Q: What does a mean-field microkinetic model on r2SCAN+rVV10//rev-vdW-DF2 (worse than guessing on published processes) give for thermal atomic layer deposition of tungsten on W(110) from alternating pulses of WOF4 and AlH3(N(CH3)3) (doses: 10 Pa for 2 s then 100 Pa for 10 s, with 5 s purges) (remark: this model missed its lab check; saturation is unsure, as dense layers rebuild the surface; no growth of W, with solid Al2O3 favoured; that may be false, as this functional puts deposition too far uphill; the co-reactant alone keeps depositing its own metal)?
A: The net per-cycle W growth at 300 °C is 0.00 atoms/nm² and the net per-cycle W growth at 400 °C is 0.00 atoms/nm².